According to AM05, a film with its surfaces parallel to the (0001) planes of elemental iron (Fe) (t ≈ 8 Å, outermost Fe atoms replaced with Ni) has a net magnetization of 1.48 μB/atom.

According to PBEsol+SOC, BaSrTiRuO$_{6}$ [F-43m, cubic] has a net magnetization of 0.20 μB/atom.

At the BEEF-vdW level, Co$_{5}$Pd$_{3}$ [P3m1, trigonal] shows a net magnetization of 1.21 μB/atom.

According to DFT-LDA, Co$_{3}$Ni$_{2}$ [R-3m, rhombohedral] has a net magnetization of 1.20 μB/atom. Experiment gives Co0.6Ni0.4 (alloy, Fm-3m) a saturation moment per atom of 1.33 μB.

According to HSE06 hybrid DFT, CoCu$_{5}$Al(1 0 0) [I4mm, tetragonal] (5.2 Å thick layer) (remark: doubtful: the cells may differ in a second way, such as a distortion that only some of them made, so their differences needn't come from the stated change) has a net magnetization of 0.28 μB/atom.

According to r2SCAN+rVV10, Ga$_{2}$V$_{2}$O$_{7}$(0 1 0) [C2/m, monoclinic] (8.5 Å thick layer) has a net magnetization of 0.18 μB/atom.

According to HSE06 hybrid DFT, Cr$_{4}$Fe [C2/m, monoclinic] has a net magnetization of 0.54 μB/atom.

According to DFT (PBEsol), NbCo$_{2}$Ni$_{2}$Ag [Imm2, orthorhombic] has a net magnetization of 0.21 μB/atom.